First-principles data

Task: estimate the r2SCAN result for the (101) surface plane of Ni$_2$TlSe$_2$ in I4/mmm (thickness t = 7.3 Å) (remark: doubtful: it includes the strain energy of another functional's geometry).
Answer: surface energy 0.43 J/m2

Task: estimate the MACE-MPA-0 (machine-learned potential) result for the (100) surface of LaMnFeGe2 in I-4m2 (8.2 Å film).
Answer: surface energy 1.24 J/m2

Q: What does PBE give for the (001) surface plane of Co$_2$Cu in C2/m (thickness t = 11.3 Å)?
A: The surface energy is 1.81 J/m2.

Q: What does PBEsol give for the (010) surface of WTiO4 in Cmmm (10.3 Å film)?
A: The surface energy is 0.93 J/m2.

Task: estimate the PW91 result for the (001) surface plane of C54-titanium disilicide (thickness t = 10.6 Å) (remark: doubtful: it includes the strain energy of another functional's geometry).
Answer: surface energy 1.81 J/m2

Task: estimate the PBEsol result for the (100) surface plane of WTiSi$_2$ in Imm2 (thickness t = 7.7 Å).
Answer: surface energy 2.40 J/m2

Q: What does PET-OMat-S (machine-learned potential) give for the (11-20) surface of GaAlNAs in P3m1 (3.5 Å film)?
A: The surface energy is 0.05 J/m2.

Q: What does PBE give for the (010) surface plane of TiMo$_3$CN in Imm2 (thickness t = 4.2 Å) (remark: doubtful: it includes the strain energy of another functional's geometry)?
A: The surface energy is 1.93 J/m2.

Q: What does r2SCAN give for the (0001) surface plane of quartz (silica) in P3$_2$21 (thickness t = 5.5 Å)?
A: The surface energy is 2.58 J/m2.
Experiment gives SiO2 (quartz, P3121) a mean surface energy of 0.78 J/m² (powder).

Q: What does PET-OMat-S (machine-learned potential) give for the (110) surface plane of B2 YCu (thickness t = 7.3 Å)?
A: The surface energy is 0.96 J/m2.

Task: estimate the PBEsol result for the (111) surface plane of nickel disilicide (NiSi$_2$) in Fm$\bar{3}$m (thickness t = 18.9 Å) (remark: doubtful: it includes the strain energy of another functional's geometry).
Answer: surface energy 1.24 J/m2

Q: What does PBE+D3 give for the (11$\bar{2}$0) surface plane of ordered AlP$_{0.5}$As$_{0.5}$ in R3m (thickness t = 9.9 Å) (remark: doubtful: it includes the strain energy of another functional's geometry)?
A: The surface energy is 1.01 J/m2.

Q: What does PBEsol give for the (11-20) surface of HgZn2Te3 in P3m1 (8.8 Å film)?
A: The surface energy is 0.24 J/m2.

Task: estimate the PBEsol result for the (10$\bar{1}$0) surface plane of InAlO$_3$ in P6$_3$/mmc (thickness t = 5.6 Å).
Answer: surface energy 0.94 J/m2

Q: What does LDA give for the (110) surface of thortveitite-type In2Ge2O7 in C2/m (16.0 Å film) (remark: doubtful: it includes the strain energy of another functional's geometry)?
A: The surface energy is 1.27 J/m2.

Task: estimate the PBE+D3(BJ) result for the (110) surface plane of zincblende cadmium selenide in F$\bar{4}$3m (thickness t = 10.7 Å) (remark: doubtful: it includes the strain energy of another functional's geometry).
Answer: surface energy 0.47 J/m2